DFT results

perovskite (BaTiO3)_8 containing 7 substitutional Ca at Ba positions, one quasi-random cell, stress-free / DFT (LDA) (remark: not checked against measurements) / E_form from 0.125 perovskite-type BaTiO3 and 0.875 perovskite-type CaTiO3 101.1 meV per formula unit